formula	space group	system	method	remark	result
Zn₂HgSeTe₂	C222, orthorhombic	-	HSE06	-	volume 26.0 Å³ per atom
Ni3InSnS2	R-3m	+1.5% biaxial strain in the (0001) plane, other dimensions held	PET-MAD-S 1.6 (machine-learned potential)	-	energy relative to the unstrained cell 3.586 meV/atom; mean in-plane stress, positive in tension 2.275 GPa
CoRhMo	P2₁/m, monoclinic	-	HSE06	doubtful: it includes the strain energy of another functional's geometry	formation energy 0.21 eV per atom
HgCN₂	P2₁/c, monoclinic	-	DD-r2SCANH	-	calculated band gap 3.61 eV